Calculations on the first intermediate in the aqueous cleavage of the Ti-O bond of Ti(OH)F2-OTi(OH)3 (a cluster model of TiO2) by HF2⁻ (3 further explicit waters, etchant at 1 mol/L, a path on which the metal first binds the new group; at this point: with the bond whole and a new group other than water on the metal) with B3LYP-D4/C-PCM yield a Ti-O distance (bond to the leaving group) of 1.723 Å.

Calculations on the gas-phase protolysis Hf(N(CH3)2)3Cp + N2H4 → Hf(N(CH3)2)3(NH2NH) + CpH with PBE0-D3(BJ)//ωB97X-D3(BJ) (remark: the same calculation in ωB97M-V missed its lab check on transition metals' reaction enthalpies) yield a reaction enthalpy at 298 K of 54.7 kJ/mol.

Calculations on an ordered monolayer of the thiol C8H18S (R-SH → RS* + ½ H2, R = octyl) on pristine (100) face of TiC (Γ = 3.57 molecules nm⁻², 1/cell) with rev-vdW-DF2 (remark: this kind of calculation missed its lab check) yield a monolayer thickness (from the uncoated surface's top atom to the molecules', not counting H) of 7.8 Å.

Calculations on diffusion of the interstitial H along the Σ5 (210)[001] symmetric tilt grain boundary in diamond-cubic Si (charge 0) with DD-PBE0 (remark: not checked against measurements; its electronic state is unsure) yield a segregation energy from the same defect in bulk Si (negative if bound) of -0.37 eV.

With RPBE//rev-vdW-DF2, we obtain for SiCl2CH3(ads) → SiClCH3(ads) + Cl(ads) on tetragonal MoSi2(110) (Mo/Si termination) (remark: the top lies below the separated reactants or products) an activation barrier from the adsorbed reactant of -0.05 eV.

Calculations on a C atom (in C4H13AlNO; bonded to 3 H and N; one of 2 alike) of the adsorbed product of the step O-AlH2(NEtMe2)* + H2O → O-AlH(OH)(NEtMe2)* + H2 (earlier: AlH3(NEtMe2) binds at O-H and loses H as H2) on hydroxyl-terminated α-Al2O3(0001) at a bridging OH coverage of 15.3 nm⁻² (at a coverage of 0.73/nm²) with r2SCAN ΔSCF on r2SCAN+rVV10 geometries (remark: its lab check passed, but had no case like this; the product may have lower forms) yield a core-level C 1s binding energy (from the vacuum level of the adsorbate-free surface, calibrated to one measured line) of 289.80 eV.

With transition-state theory with Eckart tunneling on ωB97M-V//ωB97X-D3(BJ), we obtain for the gas-phase ligand exchange Co(EtCp)2 + AlH3 → CoH(EtCp) + AlH2(EtCp) (remark: not checked against measurements; needs a change of spin, so may be far slower; another path, which needs no crossing of spins, may set the rate; overstated, as the saddle lies below the reactants) a log10 of the reaction probability per collision (100 °C, quartet path, high-pressure limit) of -6.7, a log10 of the reaction probability per collision (200 °C, quartet path, high-pressure limit) of -4.5, a log10 of the reaction probability per collision (300 °C, quartet path, high-pressure limit) of -3.5 and a log10 of the reaction probability per collision (400 °C, quartet path, high-pressure limit) of -3.3.

Calculations on an O atom (bonded to 2 Ga and 1 Zn; 2.75 Å from the defect) at interstitial H (charge +1; as a hydroxyl; nearest metals Ga at 2.4 Å, Ga at 2.5 Å, Zn at 2.8 Å, In at 3.4 Å and Zn at 3.5 Å) in amorphous In-Ga-Zn-O (In:Ga:Zn = 1:3:6) with r2SCAN (remark: not checked against measurements; a learned potential made the glass; without the cell's charged background, about 0.2 eV higher per unit of positive charge; with the core hole its sign may differ) yield an initial-state O 1s binding-energy shift (relative to its element's mean in the defect-free film) of 0.09 eV and an initial-state O 1s binding-energy shift (relative to the same atom without the defect) of 0.20 eV.

Calculations on a Ga atom (neighbours O at 1.85, 1.87 and 1.87 Å; H at 1.58 Å; nearest metal Ga at 2.88 Å; 1.58 Å from the defect) at interstitial H (charge -1; as H on metal; nearest metals Ga at 1.6 Å, In at 2.3 Å, In at 2.9 Å, In at 3.5 Å and In at 3.6 Å) in In-Ga-O in the amorphous phase (In:Ga at. ratio 2:1) with r2SCAN (remark: such values missed their lab check; a learned potential made the glass; usually not the lowest form at this charge; includes a lasting rearrangement of the glass) yield a quadrupole coupling C_Q of ⁷¹Ga of -22.6 MHz and a field-gradient asymmetry η of 0.52.

Calculations on the etch step (*O)3SiF + HF(g) → (*O)2SiF2 + *OH (HF breaking the Si-O back bond) on α-quartz SiO2(10-10) at 7.6 vicinal silanol groups/nm² (1.31 nm² slab model) with r2SCAN+rVV10 yield a highest occupied level of the slab (before the step, relative to vacuum) of -8.35 eV, a lowest unoccupied level of the slab (before the step, relative to vacuum) of -2.05 eV and a change in the cell's outward dipole (at the transition state, from the surface before the step) of -0.14 e Å.

Calculations on a free-standing HfO2 slab (parent phase: polar orthorhombic Pca21, orientation: (010), cation layers: 6) (polar axis c, 2×1 cell, bare, doped with 1 Si for Hf per 53 Å² cell, dopants in the second cation layer at the face with the higher vacuum level before doping) with r2SCAN on r2SCAN+rVV10 geometries (remark: the same calculation in r2SCAN+rVV10 missed its lab check) yield a segregation energy from the film's middle (negative if favorable) of -0.371 eV per Si.

With CCSD(T)//ωB97X-D3(BJ), we obtain for gaseous SiMe3(OiPr) (name: isopropoxytrimethylsilane) (remark: not checked against measurements) a vertical ionization energy of 9.73 eV and an adiabatic ionization energy of 9.18 eV.